Calculated properties

| Formula | Symmetry | System | Theory | Remark | Result |
|---|---|---|---|---|---|
| aqueous conversion of [V(C5H7O2)(H2O)4]²⁺ (octahedral, triplet, ligand bound by 2 carbonyl O) to [V(C5H7O2)(H2O)5]²⁺ (capped octahedral, triplet, ligand bound by 2 carbonyl O) | - | balanced by liquid water; ligand, in any protonation state: acetylacetonate | PBE0-D3(BJ)/SMD//B3LYP-D4 with no outer waters | not checked against measurements | standard free energy change ΔG° at 25 °C 39.3 kJ mol⁻¹ |
| lone CH4 molecule on free-standing monolayer 1H-MoS2 with a hole of one ring made by removing three Mo and three S columns | - | - | RPBE-D3(0) on r2SCAN+rVV10 geometries | r2SCAN+rVV10 missed its lab check on the few such cases measured; the empty sheet may be in a higher spin state; one such state, which may not be the lowest | ΔE_chem vs free gas -0.31 eV |
| the gas-phase addition VOCl3 + CH3OH → V(CH3O)(OH)Cl3 | - | - | PBE0-D3(BJ)//ωB97X-D3(BJ) | not checked against measurements | enthalpy of reaction at 298 K 32.1 kJ mol⁻¹ |
| cassiterite (tin dioxide) | - | C incorporated on the O sublattice, N↑ − N↓ equivalent to 1 μB at q = +5 and 0 μB at q = +4, higher-lying local minimum at q = +4 | HSE06 | it has rearranged away from the named sites; one charge is never the lowest (negative U); the same atoms are lower as another defect; an unsure charge correction | generalized coordinate change ΔQ, charge states +5/+4 4.44 amu^½ Å; largest shift in atomic position between the relaxed +5 and +4 charge states 0.26 Å |
| unsupported (100) nanosheet comprising 6 cationic layers of orthorhombic Pca21-ZrO2 | - | c-polar, 1×2, unterminated surfaces, Hf for Zr at 1 per 51 Å² cell, dopants sited in the second cation layer | r2SCAN+rVV10 | not checked against measurements; the doped film is only metastable | mean Hf ECoN 6.2; average length of the bonds formed by hafnium 2.109 Å; mean Bader charge qB of hafnium 2.65 e; bond-vector change averaged over bonds far from the dopants 0.00 Å |
| gas-phase reaction RhF4 → RhF3 + F | - | - | a collision-limit estimate on CCSD(T)//PBE0-D3(BJ) with Lindemann falloff | not checked against measurements; a large T1 diagnostic; the program warned about an electronic state | upper bound on the rate constant as log10(k/s⁻¹), 300 °C, 100 Pa N2 -8.6 |
| protonolysis reaction TiF4(g) + HBr(g) → TiBrF3(g) + HF(g) | - | - | transition-state theory with Eckart tunneling on PW6B95-D3(BJ)//ωB97X-D3(BJ) | the same calculation in ωB97M-V missed its lab check on rates | log10 k at 100 °C (high-pressure limit, k in cm³ molecule⁻¹ s⁻¹) -20.4; log10 k at 200 °C (high-pressure limit, k in cm³ molecule⁻¹ s⁻¹) -18.8; log10 k at 300 °C (high-pressure limit, k in cm³ molecule⁻¹ s⁻¹) -17.7; log10 k at 400 °C (high-pressure limit, k in cm³ molecule⁻¹ s⁻¹) -16.9 |
| RuTi | Pm-3m | N trapped at a vacancy of Ru, N next to 1 Ru and 4 Ti, including the vacancy's formation, N taken from NH3 with release of H2, removed Ru referred to the pure element | PBEsol on rescaled r2SCAN geometries | not checked against measurements | heat of solution without zero-point correction 1.84 eV; ΔE_sol (with r2SCAN ZPE correction) 1.43 eV |
| NbAl3 | I4/mmm | Ni migration by the vacancy mechanism, on Al's site, paired with a vacancy of Al | optB86b-vdW on r2SCAN geometries | not checked against measurements | solute–vacancy binding energy (positive = attractive) -0.21 eV |
| clean (100) surface of copper | - | C atom (bonded to 3 H and N; one of 6 alike) of intact adsorbed HfCp(NMe2)3, adsorbed at an areal density of 0.99/nm² | r2SCAN ΔSCF on r2SCAN+rVV10 geometries | not checked against measurements | chemical shift ΔEb of the C 1s core level, vacuum-referenced by adding the adsorbate-free surface's work function, relative to C bound to 3 H and N in an isolated HfCp(NMe2)3 molecule -0.36 eV; initial-state part of the C 1s shift (relative to C bonded to 3 H and N in gaseous HfCp(NMe2)3, after adding the adsorbate-free surface's work function) 1.89 eV; final-state (screening) part of the C 1s shift (relative to C bonded to 3 H and N in gaseous HfCp(NMe2)3, after adding the adsorbate-free surface's work function) -2.25 eV |
| Ga-Zn-O in the amorphous phase (Ga:Zn at. ratio 1:2) | - | O atom (neighbours Zn at 1.95 Å (which has 4 O), Zn at 1.95 Å (4 O), Zn at 1.99 Å (3 O), Zn at 2.06 Å (4 O); 2.98 Å from the defect) at an O vacancy (charge 0; the missing O was bonded to 1 Ga and 2 Zn; nearest metals Zn at 1.3 Å, Ga at 1.6 Å, Zn at 1.7 Å, Zn at 3.4 Å and Ga at 3.5 Å) | r2SCAN with half a core hole | such values missed their lab check; a learned potential made the glass | O K-edge absorption onset shift relative to the same atom without the defect -0.67 eV; ΔE_centroid (O K-edge XAS, relative to the same atom without the defect) 0.15 eV |
| nitrogen-vacancy–hydrogen complex near the interface of Al2O3-capped Al0.25Ga0.75N(0001) | - | Ga-face Al0.25Ga0.75N(0001)/Al2O3, interface no. 1, 1.5 Å on the Al0.25Ga0.75N side | HSE06 | one site in one model; the passivant doesn't stay bonded at the defect; its depth differs with its charge | total spin moment in charge state +4 0.00 μ_B; closest-neighbor bond length of the H atom, to O, charge state +4 0.994 Å; intrinsic atomic orbital (IAO) partial charge of H in charge state +4 0.37 e |
| atomic I on PtSi(011), Si termination, axis convention b < a < c, precovered by 15.8 Si per nm² | - | slab cell with a surface area of 1.58 nm² | RPBE//rev-vdW-DF2 | the same calculation in rev-vdW-DF2 missed its lab check on clean surfaces; the surface itself rearranges; the layer rearranges into a lower form than its reference; the search may have missed a lower arrangement of the layer | energy of adsorption (negative = exothermic) -2.27 eV; weakening of adsorption relative to the clean surface (positive if weaker) 0.04 eV |
| A-type lanthanum oxide | - | Fe incorporated on the La sublattice, total magnetic moment 4 μB for q = -1 and 3 μB for q = -2 | HISS | it has rearranged away from the named sites; a lower electronic state was found; such values missed their lab check | relaxation energy in charge state -1, from the equilibrium geometry of charge state -2 1.80 eV; relaxation energy in charge state -2, from the equilibrium geometry of charge state -1 1.48 eV |
| bilayer of GaSe-type Ga2SSe (S-Ga-Ga-Se from the bottom) on SnS2 in AbC BccB stacking | - | stacking listed bottom to top, anions in uppercase, layers strained to a common in-plane lattice constant | optB86b-vdW | not checked against measurements | VBM relative to the vacuum level above -5.972 eV; E_CBM w.r.t. the vacuum above the top surface -5.119 eV |
| Q³ α-cristobalite SiO2(101) surface (4.9 SiOH nm⁻²) | - | band of the Hf-O stretch of OH bonded to Hf (mixed with the bend of OH bonded to Hf; one mode per cell) at the reacting site after the step Hf-O-H* + SiMe3(NMe2) → Hf-O-SiMe3* + HNMe2 (earlier: HfCl4 binds at O-H and loses Cl as HCl, then H2O replaces the grafted group's Cl with OH, releasing HCl (three times)), 1.6 nm² per periodic cell | r2SCAN+rVV10 | not checked against measurements; the product may have lower forms | IR intensity per cell from the dynamic dipole normal to the surface 1.2 km/mol |
| hexagonal palladium silicide | P-62m, no. 189 | Co incorporated on the Si sublattice, most stable of the symmetry-inequivalent sites, chemical-potential limits from the pure elements or the onset of spontaneous vacancies, other compounds neglected | RPBE on r2SCAN geometries | not checked against measurements | Co impurity formation energy in the Pd-rich limit, referenced to bulk Co 0.25 eV; Co impurity formation energy in the Si-rich limit, referenced to bulk Co 2.24 eV |
| adsorbed Si2Cl6 → adsorbed SiCl2SiCl3 + adsorbed Cl on Co/Si-terminated CoSi(100) bearing 2.6 acac ligands per nm² | - | 1.56 nm² cell, acac: acetylacetonate | rev-vdW-DF2 | getting through the layer probably has a higher barrier | r(Si···Cl) of the scissile bond in the transition structure 2.62 Å; absolute value of the transition-state imaginary frequency, frozen slab 68 cm⁻¹; q_ads(TS), net Bader charge -0.84 e; ZPE correction to the forward barrier -0.03 eV |
| Pca2_1 Hf0.5Zr0.5O2:Mg with 3.12% Mg on the cation sublattice and 1.56% compensating plus 1.56% uncompensated V_O on the O sublattice | - | zero stress, single Zr16Hf15MgO62 SQS, homogeneous polarization switching via Pbcm, O ions crossing the cation planes | r²SCAN | the same calculation in r2SCAN+rVV10 missed its lab check; real films switch at far lower fields | intrinsic switching field from the maximum slope of the energy path, forward 16.6 MV/cm; intrinsic coercive field for backward switching, from the steepest slope of the energy path 16.0 MV/cm |
| O dangling bond (backed by one Si) near the interface of SiO2 on Si(110) | - | 5.7 Å into the amorphous SiO2 from interface 1, total charge 0, reaction: O-H → bare O + H on a nearby anion | RPBE + transition-state theory with a kT/h prefactor | one path at one site in one model; not checked against measurements | order of magnitude, log10(k/s⁻¹), of the forward rate with zero-point vibrational energy correction at 125 °C -15.9; order of magnitude, log10(k/s⁻¹), of the forward rate with zero-point vibrational energy correction at 400 °C -3.9 |
| Ba-doped m-Hf0.5Zr0.5O2 (P21/c), 3.12 cat% Ba, with 1.56% compensating O vacancies | - | coherent with the (001) plane of the polar phase at +2% biaxial strain, in its own most stable orientation, one SQS supercell (Zr16Hf15BaO63) | HSE06 on r2SCAN+rVV10 geometries | not checked against measurements | top of the occupied states relative to that of the polar orthorhombic Pca2_1 film, anion-aligned 0.04 eV; conduction band minimum relative to that of the polar Pca21 film (aligned at the anions) 0.21 eV |
| cyclo[CH(SiCl3)CHCHCHCH]* on Si/Ti-terminated Ti5Si3(0001) | - | - | rev-vdW-DF2 | the program warned about an electronic state | minimum bond length from adsorbed-species carbon to surface titanium 2.10 Å; minimum bond length from adsorbed-species hydrogen to surface titanium 1.98 Å; minimum bond length from adsorbed-species carbon to surface silicon 2.27 Å; d_max(Cl-Si) within the adsorbate 2.05 Å; intra-adsorbate Si–C bond length 1.88 Å; intra-adsorbate C–H bond length 1.15 Å |
| cubic titanium carbide | Fm-3m, no. 225 | migration of the Pd interstitial | r²SCAN | - | Bader atomic charge of palladium in the transition-state configuration -0.17 e; magnetic moment of Pd at the transition state 0 μ_B; relaxation volume ΔV_rel at the transition state 24.6 Å³; shortest Pd-C interatomic distance at the saddle point 1.87 Å; shortest Pd-Ti interatomic distance at the saddle point 2.22 Å |
| one Mg atom on suspended single-layer 1H-MoTe2 containing one Mo vacancy | - | - | RPBE on r2SCAN+rVV10 geometries | the same calculation in r2SCAN+rVV10 missed its lab check | Eb at the lowest-energy site, relative to the free atom (positive = bound) 2.79 eV; transition-state energy for penetration relative to the free atom -2.79 eV; energy change from an adatom on the pristine sheet to the most stable site -2.78 eV; transition-state energy of through-layer migration, adatom on the pristine layer as reference -2.78 eV |
| wurtzite GaN | P63mc | As on N's site next to Mn on Ga's site, charge +2, spin 1, about C3v symmetry, nucleus: Ga with 3 N at 1.92 Å and 1 As at 2.32 Å, 3.8 Å from the atom with the most spin, mean of 3 alike | HSE06 | the isotropic part lacks core polarization | Fermi contact term for ⁶⁹Ga 11.3 MHz; axial hyperfine coupling constant b of ⁶⁹Ga (with A∥ = a + 2b) 0.64 MHz |
| N_O in amorphous In-Ga-Zn-O (In:Ga:Zn = 1:4:1) | - | Ga–O bond distances of 1.85, 1.91 and 2.01 Å at this oxygen site before the defect is introduced | HSE06 | a learned potential made the glass; not checked against measurements, and a related check on crystals missed; a single hole may be bound too weakly; one site in one model; includes a lasting rearrangement of the glass | Ec − ε(0/-1) 1.20 eV; ε(0/-1) − Ev 1.49 eV |
| Ga adatom on bare GaAs(110) | - | - | HSE06+D3(BJ)//r2SCAN+rVV10 | the same calculation in r2SCAN+rVV10 missed its lab check on metal adatoms; D3's coefficients switch near this geometry | energy change on adsorbing an isolated atom on the surface (negative if bound) -2.089 eV |
| InGaZnO4 with an amorphous structure | - | Zn atom (bonded to 4 O; 3.81 Å from the defect) at an O vacancy holding one H (charge -1; as H on metal; the missing O was bonded to 2 Ga and 1 Zn; nearest metals Ga at 1.4 Å, Zn at 1.9 Å, Ga at 2.3 Å, Ga at 3.0 Å and Zn at 3.4 Å) | LAK on r2SCAN geometries | such values missed their lab check; a learned potential made the glass; it may ionize in a larger cell; metals trap two of the electrons, and in HSE06 such forms are almost never as stable as charge +1 | ⁶⁷Zn NMR quadrupolar coupling parameter C_Q 28.1 MHz |
| non-crystalline HfO2 layer over a non-crystalline In3GaZn2O8 underlayer | - | O atom (bonded to 1 In at 2.02 Å and 2 Hf at 2.11 to 2.12 Å; 2.4 Å from the defect's centre; 0.3 Å into the amorphous In3GaZn2O8 from the interface) at an O vacancy (charge 0; 0.7 Å into the amorphous In3GaZn2O8 from the interface) in a stack | HSE06 | one small model of the interface | ground-state O partial charge from intrinsic atomic orbitals -0.82 e |
| In2O3 with an amorphous structure | - | In atom (bonded to 5 O at 2.00 to 2.18 Å), sample 7, generated by quenching, no defect introduced | HSE06 on r2SCAN geometries | such values missed their lab check, which had only other elements; a learned potential made the glass | ¹¹⁵In quadrupolar coupling constant C_Q 350 MHz |
| cubic yttrium oxide | Ia-3, no. 206 | Mn incorporated on the Y sublattice, 6-coordinate Y site, mean Y–O bond length 2.28 Å, spin-only moments 4 μB (charge +2) and 3 μB (charge +1) | HISS | the same atoms are lower as another defect; the host also self-traps holes; such values missed their lab check | vertical excitation energy from the VBM to the defect level, initial charge state +2 1.99 eV |
| Ga-Zn-O in the amorphous phase (Ga:Zn at. ratio 1:1) | - | O atom (bonded to 2 Ga and 1 Zn; 3.67 Å from the defect) at interstitial H (charge +1; as a hydroxyl; nearest metals Ga at 2.4 Å, Zn at 2.5 Å, Ga at 2.6 Å, Zn at 3.1 Å and Zn at 3.1 Å) | r²SCAN | such values missed their lab check; a learned potential made the glass; includes a lasting rearrangement of the glass | C_Q(¹⁷O) 5.61 MHz; η (EFG) 0.42 |